crystal, symmetry, method, V/N [Å3/atom]
(ClO2)RuF6, P2/c, r2SCAN+rVV10, 13.6
cubic HfSrO₃, -, HSE06, 14.0
K2Au, I4/mcm, PBE, 41.9
Ni₂Li₁₁N₅, "Cm, no. 8", r2SCAN, 11.7